## a-Hf₂Si₂O₅N₂, reaction Hf-N + NH3 → Hf-NH2 + H-N of one molecule with one Hf-N bond, at one 2.01 Å bond picked for a low transition state and for a low product, with the attacked Hf bonded to 4 O and 2 N, and the leaving N to 2 Si and 1 Hf at angles of 121° and 138° to the bond, with the molecule beside it, before it reacts
r2SCAN+rVV10 results
remark: a learned potential made the glass; other bonds change too
leaving-group distance d(Hf–N_lg) at the attacked Hf: 2.02 Å
Hf(attacked)–N(molecule) distance: 3.29 Å
N(molecule)–H(transferred) distance: 1.03 Å
N(leaving)–H(transferred) distance: 2.78 Å

## wurtzite-phase AlN(0001) film with top and bottom IrAl(110) electrodes shorted together, 8 cation planes in the film, lattice mismatch taken up by straining the CsCl-type IrAl, sharp-interface monodomain model
RPBE on r2SCAN+rVV10 geometries results
remark: not checked against measurements; the electrode is strained by up to 5.8%; sensitive to the k-mesh
E⊥ in the film (normal to the film plane, negative if opposing P): 0.2 MV/cm

## the aqueous cleavage of the B-O bond of B(OH)2-OSi(OH)3 (a cluster model of borosilicate glass) by HF2⁻ with NH4⁺, 3 further explicit waters, etchant at 1 mol/L, its parts already together, associative path
ωB97M-V/SMD//B3LYP-D4 results
remark: this method missed its lab check
electronic energy change from the isolated reactants to the product complex: -89.7 kJ/mol

## AlN(101̄0) passivated with one NH₂ group on every outermost Al and one H atom on every outermost N, band of the antisymmetric N-H stretch of weakly hydrogen-bonded NH2 bonded to Al (6 modes per cell) at the reacting site before the step N-H* + MoO2Cl2 → N-MoO2Cl* + HCl, 0.9 nm² supercell
r2SCAN+rVV10 results
harmonic vibrational frequency of the band's lowest mode: 3554 cm⁻¹
highest harmonic frequency in the band: 3558 cm⁻¹

## substitutional Ga on the B site next to V_N in suspended monolayer h-BN
r2SCAN+rVV10 results
remark: the conduction band edge is a weakly bound state; such values missed their lab check
Ec − ε(1+/0): 3.97 eV
Ec − ε(0/1−): 1.43 eV

## amorphous oxide of In and Ga in the atomic ratio 2:1, O atom (bonded to 3 In and 1 Ga; 2.59 Å from the defect) at interstitial H (charge -1; as a hydroxyl; nearest metals Ga at 2.4 Å, In at 2.6 Å, In at 2.6 Å, Ga at 2.8 Å and In at 2.9 Å)
HSE06 on r2SCAN geometries results
remark: such values missed their lab check; a learned potential made the glass; metals trap two of the electrons, and in HSE06 such forms are almost never as stable as charge +1
nuclear quadrupole coupling constant C_Q of ¹⁷O: 3.87 MHz

## monoclinic HfO2 (space group P21/c), C on O's site, threefold O site, charge +4, C relaxed off the site, like an interstitial beside a vacancy, no free-carrier scattering, averaged over directions
r2SCAN + T-matrix and Boltzmann transport results
remark: this method missed its lab check on dopants that give free carriers; the defect's scattering is probably a little low; the host's anharmonic force constants fit less well than usual
defect density required to reduce the lattice thermal conductivity by 10% at 300 K: 2e+19 cm^-3
defect density required to reduce the lattice thermal conductivity by 50% at 300 K: 3e+20 cm^-3

## the gas-phase ion-pair formation e⁻ + RhH(CO)2 → Rh(CO)2⁺ + H⁻ + e⁻
B2GP-PLYP-D3(BJ)//ωB97X-D3(BJ) results
remark: not checked against measurements; a ground state's spin is unsure
thermochemical reaction threshold ΔE(0 K): 10.30 eV

## solution-phase oxidation by HO₂⁻ of the Ge–Si linkage in GeH₂(SiH₃)–SiH₃ (a cluster mimicking SiGe, with water as solvent), 1 further explicit water, etchant at 1 mol/L, multistep oxidation
ωB97M-V/C-PCM//B3LYP-D4 results
remark: this method missed its lab check; with so few waters the separated reactants lie too high, so the etchant seems too reactive; ωB97M-V's barriers for Ge and SiGe are far above those from measured etch rates
Gibbs free energy of activation ΔG‡ at 25 °C for the greatest climb from the reactants or any previously reached minimum: 35.5 kJ/mol
log10 of the per-bond transition state theory rate in s⁻¹ at 25 °C in 1 M etchant: 6.6

## layered hexagonal phase of GaN containing magnesium at 4.17% and silicon at 4.17% of the cation sites, constrained to stay flat, fully relaxed, single Ga₄₄Mg₂Si₂N₄₈ SQS
DFT-r2SCAN results
remark: not checked against measurements
relative energy with respect to the wurtzite phase: 481.7 meV per formula unit

## the gas-phase ion-pair formation e⁻ + Nb(NtBu)H → Nb(NtBu)⁺ + H⁻ + e⁻
ωB97M-V//ωB97X-D3(BJ) results
remark: not checked against measurements
thermochemical reaction threshold ΔE(0 K): 8.39 eV

## w-InN, point defect Ruᵢ, chemical potentials referenced to the elemental phases
r2SCAN with HSE06 band edges results
remark: an unsure finite-size correction; a lower state may be missing; not checked against measurements
formation energy ΔEf with the Fermi level at the center of the bandgap: 2.83 eV
favored charge state for the Fermi level at the gap center: 3 e

## Pca2₁ ZrO₂ with 3.12% Sn on the cation sites, zero stress, single Zr₃₁SnO₆₄ SQS cell, homogeneous polarization switching with polar and spacer layers interchanged
r2SCAN+rVV10 results
remark: this method missed its lab check; another path to the same state is lower; real films switch at far lower fields
homogeneous-switching coercive field from the path's steepest slope, forward: 15.4 MV/cm
theoretical intrinsic coercivity from the steepest slope of the polarization-reversal path, backward: 15.3 MV/cm

## an O vacancy near the interface of monoclinic ZrO2(001) on amorphous SiO2, 0.6 Å into the amorphous SiO2 from interface 1, at a site bonded to 1 Si + 1 Zr, Fermi level at the VBM of monoclinic ZrO2, against O2 molecules
DFT-r2SCAN results
remark: one site in one model; not checked against measurements
E_f (q = +2): -1.52 eV
E_f (q = +1): 2.20 eV
E_f (q = 0): 5.38 eV
E_f (q = -1): 9.64 eV

## rhombohedral ZnInGaO₄ (space group R3m, rhombohedral), point defect Hf_Zn, modeled as ordered, charge state q = +2
DFT-HSE06 results
remark: its small supercell probably lowers the symmetry
nearest-neighbor Hf–O distance (3 O atoms): 1.97 Å
Hf–O stretching force constant for the 3 nearest O neighbors: 16.4 eV/Å²
4th shortest Hf–O interatomic distance: 1.98 Å
Hf–O stretching force constant for the 4th nearest O atom: 13.6 eV/Å²
5th shortest Hf–O interatomic distance: 2.30 Å
Hf–O stretching force constant for the 5th nearest O atom: 0.7 eV/Å²

## amorphous Al2O3 with 7.2 OH per nm², bis(tert-butylimido)bis(dimethylamido)molybdenum adsorbed on a full inhibitor layer of (dimethylamino)trimethylsilane (bound by SiMe3(NMe2) + H* → SiC3H9* + C2H7N; 2.7 per nm²), less one molecule per cell,, 1.11 nm² cell
r2SCAN+rVV10 results
remark: not checked against measurements; crowded by its periodic images; one patch of a glass that a learned potential made; the slab has a lower form
ΔE_ads for the molecularly adsorbed state (negative = stable): -1.11 eV

## otherwise H-covered Si(111), reaction Cl* + H* → HCl(g) (recombinative desorption) at two neighbouring top atoms (Si-Cl and Si-H), 1.15 nm² cell
rev-vdW-DF2//r2SCAN+rVV10 results
remark: not checked against measurements
reaction energy including product desorption: 3.17 eV
ΔE_rxn (adsorbed products, before desorption): 2.86 eV
ΔE_des of the gaseous product: 0.32 eV

## Si(001) channel with La-doped HfO₂/SiO₂ as gate dielectric, O atom (bonded to 2 Si at 1.61 to 1.62 Å with an angle of 125°; 2.3 Å into the amorphous SiO2 from the SiO2/HfO2 interface nearest the channel's upper face) in a stack
DFT-HSE06 results
remark: one small model of the interface
IAO-derived net atomic charge q(O) in the ground state: -0.92 e

## zinc-blende AlP (space group F4̄3m, cubic), point defect Asᵢ, growth conditions chosen to minimise the dopant's formation energy, As chemical potential 0 eV referenced to the element
r2SCAN with HSE06 band edges results
remark: a lower state may be missing; the guest may have taken a host atom's site; an unsure finite-size correction; not checked against measurements
ΔEf(q = +3) with the Fermi energy at the VBM: 1.92 eV

## wurtzite CdS, point defect Siᵢ
r2SCAN+rVV10 results
remark: the spin is unsure; a lower state may be missing
number of singly occupied orbitals in the +2 charge state: 0.0
number of singly occupied orbitals in the +1 charge state: 1
number of singly occupied orbitals in the 0 charge state: 0.0
Si local moment for q = +1 (PAW sphere): 0.19 Bohr magnetons

## tetragonal BaPtSi₃ (space group I4mm, tetragonal), r2SCAN-optimized geometry
PBEsol + Boltzmann transport with a constant mean free path results
remark: not checked against measurements
transverse orbital magnetoresistance Δρ/ρ at Bλ = 100 T nm (averaged over three axes): 1.3 %
transverse orbital magnetoresistance Δρ/ρ at Bλ = 1000 T nm (averaged over three axes): 36 %
orbital contribution to the longitudinal magnetoresistance at Bλ = 100 T nm, averaged over x, y and z: 0.63 %
orbital contribution to the longitudinal magnetoresistance at Bλ = 1000 T nm, averaged over x, y and z: 15 %

## amorphous 3:1:2 indium-gallium-zinc oxide, O atom (bonded to 2 Ga and 1 Zn; 4.00 Å from the defect) at interstitial H (charge +1; as a hydroxyl; nearest metals Zn at 2.2 Å, Ga at 2.5 Å, Ga at 2.8 Å, Zn at 2.8 Å and In at 3.0 Å)
DFT-r2SCAN results
remark: such values missed their lab check; a learned potential made the glass
nuclear quadrupole coupling constant C_Q of ¹⁷O: 4.65 MHz
electric field gradient asymmetry parameter: 0.59

## one gallium atom replacing aluminum in the uppermost plane of the aluminum-terminated (001) face of theta-CuAl₂
r2SCAN+rVV10 on rescaled rev-vdW-DF2 geometries results
remark: the same calculation in rev-vdW-DF2 missed its lab check on pure metals; run without spin, though it may be magnetic
formation energy of substitutional Ga at the Al site relative to GaH₃(g) − 3/2 H₂(g) and Al(s): -1.64 eV
E_seg (vs. equivalent site 4.7 Å deep, negative when this site is preferred): -0.33 eV

## orthorhombic NiSi (space group Pnma, orthorhombic), self-supporting film (orientation (100), thickness 0.77 nm), atomic layers: 12, termination: Si on Ni (both surfaces), as-cut outer layer spacing: 0.87 Å, adsorbate: H (ordered, top surface), coverage: 5.4 atoms/nm²
DFT-r2SCAN results
H height above the topmost atom of the film: -0.22 Å
closest contact distance from adsorbed hydrogen to any nickel atom: 1.65 Å

## WO(OH)(a) → WO₂(a) + H(a) on the W(110) facet
optB88-vdW//rev-vdW-DF2 results
remark: the same calculation in rev-vdW-DF2 missed its lab check
barrier height from the adsorbed reactant to the transition state: 0.72 eV

## gas-phase reaction MoCp(CO)2(NO) → MoCp(CO)2 + NO
RPBE//PBE0-D3(BJ) results
remark: not checked against measurements; a ground state's spin is unsure
ΔHr(T = 298 K): 345.7 kJ/mol

## a-GeS₂, one Ar atom, energetically preferred site in one glass model, centered 3.01 Å from the nearest atom of the unperturbed network, closest approach Ar–S at 3.46 Å
r2SCAN on r2SCAN+rVV10 geometries results
remark: not checked against measurements; a learned potential made the glass
binding energy of the dissolved species in the host (free gas as zero, negative if bound): 0.11 eV

## the gas-phase dissociative electron attachment e⁻ + MoO3 → MoO2⁻ + O
B2GP-PLYP-D3(BJ)//ωB97X-D3(BJ) results
remark: not checked against measurements
thermochemical reaction threshold ΔE(0 K): 4.25 eV

## gas-phase reaction AlCl2(OEt) → AlHCl2 + MeCHO
r2SCAN-D4//PBE0-D3(BJ) results
remark: not checked against measurements
298 K reaction enthalpy: 193.6 kJ/mol

## interstitial Sr in amorphous Al₂O₃, charge q = +2, EF − E_VBM = Eg/2, mean of the per-cell minimum-energy sites
PBEsol on r2SCAN geometries results
remark: not checked against measurements; a learned potential made the glass
dissolution energy relative to bulk Sr: -2.97 eV
formation energy with μ_Sr set to the energy of an isolated Sr atom: -4.78 eV

## the gas-phase reaction Ga(Me-amd) → Ga + Me-amd, Me-amd: N,N'-dimethylacetamidinato
ωB97M(2)//PBE0-D3(BJ) results
remark: not checked against measurements
BDE_298: 359.5 kJ/mol

## two-atom system of uncharged C and Xe in free space, lowest electronic state found, relative to the separated-atom limit
scalar-relativistic Hartree-Fock results
remark: not checked against measurements
interaction potential at an internuclear distance of 0.15 Å: 10585.1 eV
interaction potential at an internuclear distance of 0.2 Å: 6139.0 eV
interaction potential at an internuclear distance of 0.25 Å: 3810.8 eV
interaction potential at an internuclear distance of 0.3 Å: 2516.4 eV
interaction potential at an internuclear distance of 0.35 Å: 1759.0 eV
interaction potential at an internuclear distance of 0.4 Å: 1280.3 eV